DFT results

At the r²SCAN level, PdZrO$_3$ [P2$_1$, No. 4] shows a volumetric mass density of 6.82 g/cm³, a signed distance to the hull of all other phases (positive above) of 78 meV per atom and an E$_{coh}$ of 6.06 eV/atom.
At the r²SCAN level, Ti$_7$Si$_3$ [P-1, No. 2] shows a volumetric mass density of 4.45 g/cm³, a signed distance to the hull of all other phases (positive above) of 24 meV per atom, an E$_{coh}$ of 5.30 eV/atom and a density of states at the Fermi level of 0.52 per eV per atom.
According to r2SCAN+rVV10, MgZnBeS$_3$ [Cm, No. 8] has a volumetric mass density of 3.17 g/cm³, a signed distance to the hull of all other phases (positive above) of 29 meV per atom and an E$_{coh}$ of 4.04 eV/atom.
According to r²SCAN, LiNbO3-type ZnGeO3 [R3c] has a volumetric mass density of 6.52 g/cm³ and an E$_{coh}$ of 4.47 eV/atom.